Calculated properties

AsCuLi2 (P-3m1), neutral Cu vacancy (V(Cu)), 32-atom host supercell
functional: DFT (PBEsol)
mean density of states in a window of roughly ±0.4 eV centred on E_F: 0.112 states/eV per atom

Ba5Bi2O2 (P4/mmm), Se substituting for Bi (12-fold site), 1 in 8
functional: DD-r²SCANH
remark: doubtful
total spin magnetic moment of the cell: 1 Bohr magnetons

Pt5Rh (P4/mmm), (1 1 0) surface plane, d_slab = 3.9 Å
functional: DFT (PBEsol)
workfunction: 5.79 eV

Ag8Al (I4/mmm), (001) surface, 4.1 Å film
functional: PET-MAD-S 1.6 (machine-learned potential)
specific surface energy: 1.03 J/m²

SrMgAlSn2 (I-4m2), Bi substituting for Sn, 1 in 10
functional: DFT (PBEsol)
ΔE_sub: 0.05 eV

Rh2Al3 (P-3m1)
functional: SevenNet-0 (machine-learned potential)
volume: 15.6 Å³/atom

As2Ga5N2P (R3m), (11-20) surface plane, d_slab = 3.6 Å
functional: r2SCAN meta-GGA
ionization energy: 5.78 eV

Pt2Se10Ta2Ti (P1), neutral Pt vacancy (V(Pt)) (site 1 of 2), relative to the pure elements, supercell of 30 atoms
functional: r²SCAN+rVV10
remark: doubtful: it includes the strain energy of another functional's geometry
formation energy E_f: 2.45 eV

CdSeTe2Zn2 (I-4m2)
functional: PET-OMat-S (machine-learned potential)
lowest ω_opt(Γ) (< 0 if imaginary): 44.62 cm⁻¹

NaCl-type NNp, (0 0 1) surface plane, d_slab = 9.6 Å
functional: DFT-LDA
remark: doubtful: differences from other cells or methods may come from unequal k-meshes, smearings or other settings
maximum site-projected spin moment: 2.696 Bohr magnetons

CrMo4W4 (Fmmm)
functional: HSE06 hybrid DFT
mean density of states in a window of roughly ±0.2 eV centred on E_F: 0.425 states/eV per atom

moissanite-6H (CSi), Cd-on-Si substitution (Cd(Si)) (site 3 of 3), sublattice concentration 1/24
functional: DFT-LDA
remark: doubtful: it includes the strain energy of another functional's geometry
ΔE_sub: 5.80 eV

Mo3Nb2Si10 (Fmmm), (0 0 1) surface plane, d_slab = 11.4 Å
functional: r2SCAN meta-GGA
mean density of states in a window of roughly ±0.2 eV centred on E_F: 0.367 states/eV per atom

α-NaO3V (C2/c), (0 0 1) surface plane, d_slab = 11.1 Å
functional: HISS
EA: 3.30 eV

AgAl (Fmm2)
functional: r²SCAN+SOC
mean density of states in a window of roughly ±0.4 eV centred on E_F: 0.338 states/eV per atom

CHfSZr (R3m)
functional: DFT (PBEsol)
elastic constant C33: 350.2 GPa
elastic constant C44: 154.6 GPa
Poisson's ratio from the Hill-averaged bulk and shear moduli: 0.211
longitudinal sound speed in the polycrystalline material: 6.398 km/s
polycrystalline transverse sound velocity: 3.873 km/s
θ_D from elastic constants: 519.8 K

AgCu5Sn2 (Pmm2), Sb-on-Sn substitution (Sb(Sn)) (site 2 of 2), 25% Sb substitution
functional: r2SCAN meta-GGA
a: 4.326 angstrom
unit-cell parameter b: 5.778 angstrom
c-axis length: 4.823 angstrom
average nearest-neighbor distance at the 12-coordinate dopant site: 2.862 angstrom
volume change per atom: 0.862 %

GaAl3P2As2 (Amm2)
functional: r2SCAN meta-GGA
heat of formation: -0.63 eV per atom

ordered InAs0.8Sb0.2 (I-4)
functional: r2SCAN meta-GGA
volume: 29.8 Å³/atom

CCdN2 (R-3m), (11-20) surface plane, d_slab = 15.9 Å
functional: HSE06 hybrid DFT
theoretical direct band gap: 3.355 eV

RuV3 (Fm-3m), (1 1 0) surface plane, d_slab = 4.2 Å
functional: HISS
remark: doubtful: it includes the strain energy of another functional's geometry
specific surface energy: 3.12 J/m²

NiPtSb4 (P2/m), (1 1 0) surface plane, d_slab = 12.6 Å
functional: rVV10
mean density of states in a window of roughly ±0.2 eV centred on E_F: 0.337 states/eV per atom

ordered In0.5Al0.5P (I-42d), Cd-on-In substitution (Cd(In)), sublattice concentration 1/8
functional: DFT (PBEsol)
ΔE_sub: 1.14 eV

Ca2Ge3MgPt4 (C222), Au-on-Pt substitution (Au(Pt)) (site 2 of 3), sublattice concentration 1/12
functional: DFT (PBEsol)
ΔE_sub: 0.91 eV

CrCu2Se4 (I-42m), nanosheet, number of layers: 2
functional: r2SCAN meta-GGA
EA: 4.86 eV

La2Rh3Zn (R-3m), Al-on-Zn substitution (Al(Zn)), sublattice concentration 1/4
functional: PET-MAD-S 1.6 (machine-learned potential)
ΔE_sub: -0.93 eV

TaMo2N3 (P-31m), (10-10) surface, 8.6 Å film
functional: HSE06 hybrid DFT
remark: doubtful: it includes the strain energy of another functional's geometry
specific surface energy: 2.73 J/m²

Cu2IrMg3 (P-3m1)
functional: SevenNet-l3i5 (machine-learned potential)
heat of formation: -0.20 eV per atom

S4TeZr (P2/m), nanosheet, 1-layer
functional: HISS+SOC
theoretical band gap: 1.86 eV

HfPd (Cmcm), Zn-on-Pd substitution (Zn(Pd)), sublattice concentration 1/12
functional: r2SCAN meta-GGA
a: 3.289 angstrom
unit-cell parameter b: 10.30 angstrom
c-axis length: 4.357 angstrom
average nearest-neighbor distance at the 9-coordinate dopant site: 2.819 angstrom
volume change per atom: -0.154 %

O6Ta2Ti (Cm)
functional: BEEF-vdW
remark: doubtful: it includes the strain energy of another functional's geometry
heat of formation: -2.80 eV per atom

Cu2GeS3 (Imm2), Si-on-Cu substitution (Si(Cu)), sublattice concentration 1/10
functional: r2SCAN meta-GGA
mean density of states in a window of roughly ±0.4 eV centred on E_F: 0.167 states/eV per atom